DFT results

a free-standing rutile (P42/mnm) TiO$_2$(110) slab with 6 cation layers (2×1, bare, 1 Mg for Ti and 1 O vacancy per cell (38 Å²), dopants in the cation layer just beneath the outermost one) was studied in one-shot HSE06 on r2SCAN+rVV10 orbitals and geometries (remark: the same calculation in r2SCAN+rVV10 missed its lab check), where its energy of segregation from the centre of the film (negative if favourable) equals 0.074 eV per Mg.